a free-standing (011) film of 3 cation layers cut from monoclinic (P21/c) ZrO2, bare
functional: r2SCAN+rVV10
remark: not checked against measurements
⟨M–O⟩ bond length of 2-coordinated O at the lower-vacuum-level termination: 2.00 Å
Bader charge averaged over O sites bound to 2 cations on the face of lower vacuum level: -1.25 e
⟨M–O⟩ bond length of 3-coordinated O at the lower-vacuum-level termination: 2.17 Å
Bader charge averaged over O sites bound to 3 cations on the face of lower vacuum level: -1.33 e

a free-standing (111) film of 5 cation layers cut from polar orthorhombic (Pca21) Hf0.5Zr0.5O2, polar axis c, Hf and Zr in alternate planes, with 4 × (O replaced by NH) on each face per 45 Å² cell
functional: r2SCAN+rVV10
remark: not checked against measurements
⟨d_M–O⟩ for μ_2-O at the negative polar surface: 2.01 Å
Bader charge averaged over O atoms bound to 2 cations on the face with negative polarization charge: -1.28 e
⟨d_M–O⟩ for μ_3-O at the negative polar surface: 2.13 Å
Bader charge averaged over O atoms bound to 3 cations on the face with negative polarization charge: -1.34 e
⟨d_M–O⟩ for μ_4-O at the negative polar surface: 2.17 Å
Bader charge averaged over O atoms bound to 4 cations on the face with negative polarization charge: -1.35 e

a free-standing (111) film of 8 cation layers cut from polar orthorhombic (Pca21) HfO2, polar axis c, with 1 × (OH⁻ added on the positive face and H⁺ added on the negative face) per 45 Å² cell
functional: r2SCAN+rVV10
remark: not checked against measurements
average bond length of 2-fold coordinated O at the positive polar surface: 2.02 Å
average Bader charge on O atoms bonded to 2 cations at the positively polarized surface: -1.28 e
average bond length of 3-fold coordinated O at the positive polar surface: 2.16 Å
average Bader charge on O atoms bonded to 3 cations at the positively polarized surface: -1.33 e
average bond length of 4-fold coordinated O at the positive polar surface: 2.18 Å
average Bader charge on O atoms bonded to 4 cations at the positively polarized surface: -1.34 e